Calculated properties

Task: estimate the hybrid DFT (HSE06) result for an added Al atom (bonded to 3 Si at 2.40 to 2.48 Å; 0.8 Å into the Si from the interface) at a Si dangling bond (backed by three Si, a model of the Pb1 centre) with Al in place of the Si (charge 0; 0.8 Å into the Si from the interface) in a stack of SiO2/Si(001) (remark: one small model of the interface).
Answer: ground-state intrinsic atomic orbital (IAO) charge on the aluminum atom 0.17 e

Q: What does hybrid DFT (HSE06) give for an Al atom (bonded to 1 F at 1.77 Å, 4 O at 1.94 to 2.29 Å and 1 As at 2.58 Å; bonded to the added F; 1.3 Å into the amorphous Al2O3 from the interface) at an As dangling bond (backed by one Al, one Ga and one In) with added F (charge -2; 0.1 Å into the In0.5Ga0.5As from the interface) in a stack of Al2O3 film on the As-terminated In0.5Ga0.5As(001) substrate (remark: one small model of the interface; the alloy is an ordered stand-in; the passivant doesn't stay bonded at the defect; the defect has rebonded away from its first site)?
A: The ground-state intrinsic atomic orbital (IAO) charge on the aluminum atom is 1.13 e.

Task: estimate the hybrid DFT (HSE06) result for an Al atom (bonded to 4 O at 1.73 to 1.82 Å; 3.0 Å from the defect's centre; 5.4 Å into the amorphous Al2O3 from the interface) at In on Al's site (charge 0; 5.1 Å into the amorphous Al2O3 from the interface) in a stack of amorphous Al2O3 on an amorphous InGaZnO4 substrate (remark: one small model of the interface).
Answer: ground-state intrinsic atomic orbital (IAO) charge on the aluminum atom 1.35 e